{"compound": "amorphous In-Ga-Zn oxide (In:Ga:Zn = 3:1:1)", "system": "O vacancy (charge +1)", "method": "r2SCAN meta-GGA", "remark": "not checked against measurements; a learned potential made the glass; such forms are almost never the stable ones; most sites may ionize in a larger cell; some sites aren't minima in HSE06", "standard deviation of the full EPR spectrum due to In, Ga and H hyperfine coupling, averaged over 19 sites [mT]": 240.3, "rms width of the whole ESR spectrum from In, Ga and H hyperfine splittings (smallest of 19 sites) [mT]": 82.6, "rms width of the whole ESR spectrum from In, Ga and H hyperfine splittings (largest of 19 sites) [mT]": 656.6, "1σ variation in the total rms hyperfine broadening of the ESR spectrum by In, Ga and H nuclei over 19 sites [mT]": 131.1}
{"compound": "isolated slab with 8 metal-atom layers built from bulk P42/nmc HfO2 in the (112) orientation", "system": "indexed with a = 3.6 Å, b = 3.6 Å, c = 5.2 Å, coverage of 1 NH3 per 36 Å² on each surface", "method": "LDA on r2SCAN+rVV10 geometries", "remark": "not checked against measurements", "relative energy of the parent bulk polymorph, referenced to bulk monoclinic P21/c [meV per cation]": 114.6}
{"compound": "dissociation of adsorbed CH3CH2C into adsorbed CH3CHC and H on Ru(10-15)", "method": "harmonic transition-state theory on r2SCAN+rVV10//rev-vdW-DF2", "remark": "the same calculation in rev-vdW-DF2 missed its lab check on barriers", "log₁₀ of the forward rate constant kf (s⁻¹) at 200 °C": 9.1, "log₁₀ of the forward rate constant kf (s⁻¹) at 300 °C": 9.7, "log₁₀ of the forward rate constant kf (s⁻¹) at 400 °C": 10.1, "log10 of the reverse rate constant in s⁻¹ at 300 °C, per site at unit coverages": 4.2}
{"compound": "InGaZnO4 with an amorphous structure", "system": "O atom (bonded to 1 In, 1 Ga and 1 Zn; 3.96 Å from the defect) at interstitial H (charge +1; as a hydroxyl; nearest metals In at 2.5 Å, Ga at 2.6 Å, Ga at 2.7 Å, Zn at 2.7 Å and In at 3.0 Å)", "method": "HSE06 on r2SCAN geometries", "remark": "such values missed their lab check; a learned potential made the glass", "¹⁷O quadrupole coupling C_Q (eQV_zz/h) [MHz]": 4.76}
{"compound": "Rh(111) with H at the transition state for inward diffusion", "system": "the most weakly bound atom of an adsorbed layer of 10.6 H atoms/nm² (6 per cell), with the others left on the surface, between its most stable site up to 2.15 Å deep and that 2.15 to 4.3 Å deep", "method": "rev-vdW-DF2", "H height above the topmost atoms of the clean surface [Å]": -2.15, "H–Rh nearest-neighbour distance [Å]": 1.67, "distance from H to its nearest H neighbor in the adlayer [Å]": 4.14, "Bader effective charge of H [e]": -0.10}
{"compound": "copper–ligand bond scission Cu(CH3N(CH3)CH2C(CH3)O)* → Cu* + CH3N(CH3)CH2C(CH3)O* on Al-terminated θ-CuAl2(001)", "method": "harmonic transition-state theory on optB88-vdW//rev-vdW-DF2", "remark": "the same calculation in rev-vdW-DF2 missed its lab check on barriers; the saddle has no imaginary mode on a rigid slab", "log₁₀ of the forward rate constant kf (s⁻¹) at 200 °C": 9.4, "log₁₀ of the forward rate constant kf (s⁻¹) at 300 °C": 10.0, "log₁₀ of the forward rate constant kf (s⁻¹) at 400 °C": 10.4}
{"compound": "the gas-phase reaction Co(iPr-amd)2 + HF → CoF(iPr-amd) + HiPr-amd", "system": "iPr-amd: N,N'-diisopropylacetamidinato", "method": "ωB97M(2)//PBE0-D3(BJ)", "remark": "not checked against measurements", "reaction enthalpy ΔHr at T = 298 K [kJ mol⁻¹]": 34.5}
{"compound": "gas-phase reaction Al(C2H5)2Br → Al(C2H5)(CH2)Br + CH3", "method": "CCSD(T)//PBE0-D3(BJ)", "remark": "not checked against measurements", "reaction enthalpy ΔrH at T = 298 K [kJ mol⁻¹]": 340.3}